First-principles data

Task: estimate the TASK result for vacant O site near the boundary between non-crystalline SiO2 and non-crystalline InGaZnO4 (at a depth of 0.3 Å in amorphous SiO2 from interface 1) (remark: one site in one model; a metastable level in HSE06; the same calculation in HSE06 missed its lab check).
Answer: defect level (+1/0) above EV of a-InGaZnO4 1.57 eV